Calculated properties

ZnSnO<sub>3</sub> (space group Cm) / PBEsol (remark: doubtful) / density of states within about 0.2 eV of the Fermi level: 0.046 states/eV per atom